First-principles data

At the DFT-HSE06 level, the (011) surface of Ba3CaSn2 [Ibam] (ending in Sn over Ba, from the bulk band edges) shows a conduction band minimum below the vacuum level of 2.66 eV.